formula  symmetry  case  functional  remark  result
CdTe (F-43m) with N replacing 1.56% of the Te atoms (2.3×10²⁰ cm⁻³)  -  ordered doping with neutral centers, lattice parameters constrained to undoped r2SCAN+rVV10 values, excluding spin-orbit coupling  LAK on r2SCAN geometries  not checked against measurements  height of the valence-band maximum (VBM) above the Fermi energy 0.074 eV; distance of the Fermi level below the bottom of the conduction band 1.349 eV
Mn at the Σ11 (332)[1-10] symmetric tilt grain boundary in bcc Mo  -  1.07 solute atoms per nm²  DFT-PBEsol  the same calculation in r2SCAN missed its lab check  segregation energy at the most stable site, relative to the most stable site in bulk Mo (negative = bound) -0.88 eV
silanol-terminated SiO₂(101) in the α-cristobalite structure, α_OH = 4.9 OH/nm² (single silanols only)  -  reaction O-SbCl2* + H2O + H2O → O-SbCl(OH)* + HCl + H2O (co-reactant's ligand exchange; following O-H* + SbCl3 → O-SbCl2* + HCl; the grafted Sb is bonded to one O of the surface), periodic surface cell, 1.63 nm²  rev-vdW-DF2//r2SCAN+rVV10  not checked against measurements  joint adsorption energy of the two molecules in the pre-reaction state, bound if negative -1.21 eV; net reaction energy including product desorption, from separated reactants to separated products 0.55 eV; E_rxn at the most stable site found (separated products vs. separated reactants) 0.32 eV; reaction energy from separated reactants to adsorbed products, before desorption -0.70 eV; energy required to desorb both gaseous products 1.25 eV
amorphous InGaZnO4 of low density (5.53 g/cm³)  -  Ga atom (bonded to 4 O; 3.51 Å from the defect) at two interstitial H from a split H2 (charge 0; as one H on metal and a hydroxyl; the metals nearest to either H are Zn at 1.6 Å, Ga at 2.4 Å, Zn at 2.5 Å, Ga at 2.6 Å and Zn at 2.7 Å)  DFT-r2SCAN  such values missed their lab check; a learned potential made the glass  nuclear quadrupole coupling constant C_Q of ⁷¹Ga 18.5 MHz; quadrupolar asymmetry 0.23
amorphous In-Ga mixed oxide with a molar In-to-Ga ratio of 1:2  -  O atom (bonded to 2 In and 1 Ga at 1.82 to 2.12 Å), quenched structure 4, no defects  DFT-r2SCAN  such values missed their lab check; a learned potential made the glass  ¹⁷O quadrupole coupling C_Q (eQV_zz/h) 4.99 MHz; quadrupolar asymmetry 0.09
monoclinic ZrO2  P21/c  Si on Zr's site next to interstitial H, charge 0, spin 1/2, about C1 symmetry, nucleus: O with 1 Si at 1.66 Å and 2 Zr at 2.15 to 2.20 Å, 1.66 Å from the atom with the most spin  r2SCAN on HSE06 geometries  this charge is never the stable one  C_Q(¹⁷O) -2.70 MHz; N↑ − N↓ in the atom's Voronoi cell 0.074 electrons
cubic boron nitride  -  substitutional bromine on the nitrogen site  DFT-HSE06  -  ZPL position for hole capture by a center of charge +1 4.55 eV; reorganization energy for hole capture by the q = +1 defect 1.07 eV; mean phonon energy E_ph for capture of a hole by the +1 charge state 108 meV; HR factor S, lower limit (h⁺ capture, charge state +1) 10.0; classical hole capture barrier (q = +1) 2.82 eV; emission peak energy for radiative hole capture in charge state +1 3.48 eV
single Mo adatom at an A step (with a square microfacet) of fcc Co(111)  -  -  r2SCAN+rVV10  this method missed its lab check on barriers; the adatom is metastable, as it's lower once it enters or rearranges the surface; the saddle is unconfirmed; functionals disagree on its spin  energy barrier for adatom hops across the upper terrace 0.197 eV; Ehrlich–Schwoebel barrier for hopping (step-descent saddle energy minus terrace saddle energy) 0.790 eV; E_ES (exchange), descent saddle relative to terrace saddle 0.374 eV
4H-SiC  P63mc  Ge on Si's site next to vanadium (V, which isn't a vacancy) on Si's site, 4H polytype, charge 0, spin 1/2, on the hexagonal site of Si and the quasi-cubic site of Si, about Cs symmetry, nucleus: C with 2 Si at 1.86 Å, 1 Ge at 1.96 Å and 1 V at 1.98 Å, 1.98 Å from the atom with the most spin  r2SCAN on HSE06 geometries  -  N↑ − N↓ in the atom's Voronoi cell -0.008 electrons
β-PbF₂ (111) surface  -  reaction PbCl* + F* + SiCl4(g) → PbCl2* + SiFCl3(g) at a top Pb atom (originally bonded to 7 F), 1.35 nm^2 surface supercell  HSE06-D3(BJ)//r2SCAN+rVV10  not checked against measurements; may include a rearrangement of the surface  reaction energy for uptake of the ligand -0.92 eV
one Co atom adsorbed on two Mo monolayers grown pseudomorphically on Ta(110)  -  -  RPBE  not checked against measurements; the added element's arrangement is assumed  lowest hopping diffusion barrier 0.414 eV
gallium atom replacing molybdenum in a free-standing 2H-MoSe₂ monolayer  -  -  rev-vdW-DF2  a lower bound, as the guest's own compounds aren't counted; not checked against measurements  Mo-rich formation energy for charge state q = 0, with gallium supplied from solid Ga 4.02 eV; Se-rich formation energy for charge state q = 0, with gallium supplied from solid Ga 2.17 eV
amorphous Ga-Zn mixed oxide with a molar Ga-to-Zn ratio of 1:1  -  H atom (neighbours Ga at 1.67 Å (which has 3 O), Ga at 1.79 Å (3 O); nearest O at 2.68 and 2.70 Å) at an O vacancy holding one H (charge 0; as H on metal; the missing O was bonded to 2 Ga and 1 Zn; nearest metals Ga at 1.9 Å, Ga at 2.0 Å, Zn at 3.4 Å, Ga at 3.7 Å and Ga at 3.7 Å)  HSE06 on r2SCAN geometries  a learned potential made the glass; this form is never the stable one in HSE06  integrated s spin density within the atom's PAW sphere 0.001 electrons
O vacancy with added N near the interface of orthorhombic HfO₂(100) on amorphous SiO₂  -  within orthorhombic-phase HfO₂ at a distance of 0.3 Å from interface 1  DFT-HSE06  one site in one model  total spin magnetic moment (q = +2) 1 μB; shortest bond distance from the N atom, to a neighbouring O, charge state +2 1.332 angstrom; intrinsic atomic orbital (IAO) partial charge of N in charge state +2 -0.34 e; Hirshfeld spin population of the most spin-polarized atom, N, charge state +2 0.56 μB
cadmium telluride  F-43m  (110)[1-10] shear loading, all other σ_ij = 0  DFT-r2SCAN  -  length of the most stretched Cd–Te bond at 17.5% shear strain 2.842 angstrom; length of the most stretched Cd–Te bond at 21% shear strain 2.844 angstrom; length of the most stretched Cd–Te bond at 24.5% shear strain 2.847 angstrom; length of the most stretched Cd–Te bond at 28% shear strain 2.850 angstrom; length of the most stretched Cd–Te bond at 31.5% shear strain 2.854 angstrom; length of the most stretched Cd–Te bond at 35% shear strain 2.859 angstrom
an O vacancy near the interface of orthorhombic Hf0.5Zr0.5O2(100) on amorphous Al2O3  -  1.9 Å into the amorphous Al2O3 from interface 2, at a site bonded to 3 Al  DFT-HSE06  one site in one model; not converged with the cell's size; a lower structure may be missing; this method missed its lab check; includes rebonding  mass-weighted displacement ΔQ between charge states +2 and 0 17.5 amu^½ Å
WCl5 adsorbed on bare Cu(100)  -  coverage 0.99 per nm², intact  r2SCAN+rVV10  -  Q_Bader(adsorbate), net -1.12 e; adsorption-induced work function change 0.98 eV; absolute value of the Hirshfeld magnetic moment on the adsorbate 2.23 μB
monoclinic hafnium oxide  P2₁/c  hydrogen-oxygen pair (Hᵢ–Oᵢ), total spin moment of 1 μB in the -2 charge state and 0 μB in the -3 charge state, with a metastable structure in the -2 charge state  r2SCAN + one-dimensional multiphonon theory with HSE06 coupling  one charge is never the lowest (negative U); the pair isn't bound at some charges; from an extrapolated curve; such values missed their lab check badly, and real capture can be far faster  electron trapping cross-section at room temperature, direct multiphonon mechanism, trap charge -2 before capture 4.5e-19 cm²
silicon-rich hydrogenated amorphous silicon nitride (SiN:H) with 13% H (modelled as Si52N56H16)  -  reaction Si-H + H2 → Si-H + H2 of one molecule with one Si-H bond, at one 1.49 Å bond picked as typical, with the attacked Si bonded to 1 H, 1 N and 2 Si, and the leaving H to 1 Si  r2SCAN on r2SCAN+rVV10 geometries  the same calculation in r2SCAN+rVV10 missed its lab check on reaction energies; the glass is a bond-switching model; an exchange, so it measures only a rearrangement of the glass  overall reaction energy from the separated molecule and glass to the reacted glass and gaseous by-product (negative if exothermic) 0.00 eV
layered hexagonal (held flat) Al0.67Sc0.33N with Hf on 4.17% of the cation sites and C on 4.17% of the anion sites  -  stress-free, one quasi-random Al30Sc16Hf2C2N46 cell  DFT-PBEsol  not checked against measurements  lattice parameter a 3.453 angstrom; cell length c 4.318 angstrom
the reaction Hf(NH2)Cl2* → Hf(NH)Cl2* + H* on Hf/N-terminated HfN(100)  -  -  r2SCAN+rVV10//rev-vdW-DF2  this method puts whole depositions too far uphill  ΔE_r (each adsorbed species calculated separately) -0.57 eV
alpha-alumina  -  carbon-gallium pair (C_Al–Ga_Al), charge +2, spin 1/2, about C1 symmetry, nucleus: O with 3 Al at 1.77 to 1.87 Å, 2.74 Å from the atom with the most spin  r2SCAN on HSE06 geometries  -  C_Q(¹⁷O) 3.71 MHz; N↑ − N↓ in the atom's Voronoi cell 0.029 electrons
amorphous In-Ga-Zn-O (In:Ga:Zn = 2:3:1)  -  In atom (with a share of the trapped electrons; neighbours O at 2.12, 2.13, 2.15 and 2.16 Å; nearest metal In at 2.84 Å; 2.08 Å from the defect) at an O vacancy (charge 0; the missing O was bonded to 3 In; nearest metals In at 1.4 Å, In at 2.1 Å, In at 2.2 Å, Ga at 3.1 Å and Zn at 3.3 Å)  DFT-r2SCAN  not checked against measurements; a learned potential made the glass; with the core hole its sign may differ  ΔE_B(In 1s, initial state) with respect to the pristine-film In average 0.28 eV; initial-state In 1s core-level shift (CLS) from the same atom's binding energy in the pristine structure 0.56 eV
MoC  P-6m2  W migration by the vacancy mechanism, on Mo's site, paired with a vacancy of Mo  optB86b-vdW on r2SCAN geometries  not checked against measurements  vacancy–solute binding energy, positive for attraction 0.01 eV